Calculated properties

non-crystalline InGaZnO4 formed by cooling at 270 kelvin per picosecond, O atom (bonded to 1 In, 1 Ga and 1 Zn; to 2 In and 1 Ga without the defect; 2.46 Å from the defect) at an O vacancy holding one H (charge -1; as H on metal; the missing O was bonded to 2 In, 1 Ga and 1 Zn; nearest metals Ga at 1.8 Å, Zn at 1.9 Å, In at 2.3 Å, In at 3.5 Å and In at 3.6 Å)
functional: r²SCAN
remark: not checked against measurements; a learned potential made the glass; metals trap two of the electrons, and in HSE06 such forms are almost never as stable as charge +1; includes a lasting rearrangement of the glass; without the cell's charged background, about 0.2 eV higher per unit of positive charge; with the core hole its sign may differ
initial-state O 1s core-level shift (CLS) from the mean O binding energy in the defect-free film: -0.62 eV
initial-state chemical shift of the O 1s XPS binding energy from the same atom's defect-free value: -0.35 eV

a-In–Ga–Zn–O with cation ratio In:Ga:Zn = 2:1:2, O atom (bonded to 2 In, 1 Ga and 1 Zn; 3.92 Å from the defect) at an O vacancy (charge 0; the missing O was bonded to 3 In and 1 Ga; nearest metals Ga at 1.8 Å, In at 2.0 Å, In at 2.4 Å, In at 2.5 Å and Ga at 3.5 Å)
functional: r²SCAN
remark: not checked against measurements; a learned potential made the glass; with the core hole its sign may differ
initial-state O 1s core-level shift (CLS) from the mean O binding energy in the defect-free film: 0.59 eV
initial-state chemical shift of the O 1s XPS binding energy from the same atom's defect-free value: 0.14 eV

a-In–Ga–Zn–O with cation ratio In:Ga:Zn = 1:2:1, O atom (bonded to 1 In, 2 Ga and 1 Zn; 3.19 Å from the defect) at an O vacancy holding one H (charge +1; as H on metal; the missing O was bonded to 1 Ga and 3 Zn; nearest metals Zn at 1.7 Å, Zn at 1.9 Å, Zn at 2.1 Å, Ga at 2.7 Å and In at 3.5 Å)
functional: r²SCAN
remark: not checked against measurements; a learned potential made the glass; without the cell's charged background, about 0.2 eV higher per unit of positive charge; with the core hole its sign may differ
initial-state O 1s core-level shift (CLS) from the mean O binding energy in the defect-free film: 0.22 eV
initial-state chemical shift of the O 1s XPS binding energy from the same atom's defect-free value: 0.11 eV

amorphous In-Ga-Zn oxide (In:Ga:Zn = 1:1:2), O atom (bonded to 1 Ga and 3 Zn; 3.74 Å from the defect) at interstitial H (charge +1; as a hydroxyl; nearest metals Zn at 2.5 Å, Zn at 2.6 Å, In at 2.7 Å, In at 2.8 Å and Ga at 2.9 Å)
functional: r²SCAN
remark: not checked against measurements; a learned potential made the glass; includes a lasting rearrangement of the glass; without the cell's charged background, about 0.2 eV higher per unit of positive charge; with the core hole its sign may differ
initial-state O 1s core-level shift (CLS) from the mean O binding energy in the defect-free film: -0.06 eV
initial-state chemical shift of the O 1s XPS binding energy from the same atom's defect-free value: 0.11 eV